Calculations on a hydrogen dopant on a carbon site in 3C-carborundum with HSE06 (remark: a further charge may be stable) yield a maximum stable charge state of 3 e and a lowest stable charge state q of 0.00 e.
Calculations on an indium dopant on an arsenic site in monoclinic arsenic(III) selenide (space group No. 14) (Wyckoff position 4e, coordinated by 3 Se at 2.42 Å on average) with HSE06 (remark: a further charge may be stable) yield a maximum stable charge state of 0.00 e.